Simulation summary

HSE06 gives an N dangling bond (backed by three Ga) with added H near the interface of Si3N4 on the polar faces of GaN (1.0 Å into the GaN from interface 2, the N face, (000-1), of GaN against Si3N4) (remark: one site in one model; a lower structure may be missing; not checked against measurements) a binding energy (positive if bound) relative to interstitial H 4.9 Å into the GaN (Fermi level at the VBM of GaN) of 1.03 eV, a binding energy (positive if bound) relative to interstitial H 4.9 Å into the GaN (Fermi level at mid-gap of GaN) of 2.40 eV and a binding energy (positive if bound) relative to interstitial H 4.9 Å into the GaN (Fermi level at the CBM of GaN) of 2.40 eV.